DFT results

Within HSE06, a Ta–N defect pair (Ta<sub>Hf</sub>–N<sub>O</sub>) in monoclinic hafnium oxide is found to have an E<sub>b</sub> for N<sub>O</sub>[2+] + Ta<sub>Hf</sub>[+] → (N<sub>O</sub>–Ta<sub>Hf</sub>)[3+] (energy cost of separating the pair) of -0.31 eV, an E<sub>b</sub> for N<sub>O</sub>[-] + Ta<sub>Hf</sub>[+] → (N<sub>O</sub>–Ta<sub>Hf</sub>)[0] (energy cost of separating the pair) of 0.60 eV, an E<sub>b</sub> for N<sub>O</sub>[-] + Ta<sub>Hf</sub>[0] → (N<sub>O</sub>–Ta<sub>Hf</sub>)[-] (energy cost of separating the pair) of 0.13 eV and an E<sub>b</sub> for N<sub>O</sub>[-] + Ta<sub>Hf</sub>[-] → (N<sub>O</sub>–Ta<sub>Hf</sub>)[2-] (energy cost of separating the pair) of -0.21 eV.